| formula | space group | case | functional | result |
|---|---|---|---|---|
| wurtzite GaN | P63mc | Mn on Ga's site next to Sn on Ga's site, charge +1, spin 2, about C1 symmetry, nucleus: Ga with 4 N at 1.92 to 1.96 Å, 3.26 Å from the atom with the most spin | DD-PBE0 on HSE06 geometries | quadrupole coupling eQVzz/h of ⁶⁹Ga 10.6 MHz; net spin on the atom (in its Voronoi cell) 0.013 electrons |
| beta-Ga2O3 | C2/m | Mg on Ga's site next to N on O's site, charge +3, spin 1/2, on the O site with 3 Ga at a mean 1.91 Å and the Ga site with 6 O at a mean 2.00 Å, about C1 symmetry, nucleus: Ga with 4 O at 1.79 to 2.03 Å, 2.76 Å from the atom with the most spin | hybrid DFT (HSE06) | quadrupole coupling eQVzz/h of ⁶⁹Ga 62.3 MHz; field-gradient asymmetry η 0.17; net spin on the atom (in its Voronoi cell) 0.009 electrons; net s spin on the atom (in its PAW sphere) 0.002 electrons; net p spin on the atom (in its PAW sphere) 0.007 electrons; net d spin on the atom (in its PAW sphere) 0.002 electrons |